Calculated properties

rev-vdW-DF2 gives MoTaS₄ (Amm2) an average volume per atom of 18.6 A^3/atom.
HSE06 hybrid DFT predicts that Lu8C3N (R-3m) has an average volume per atom of 20.4 A^3/atom.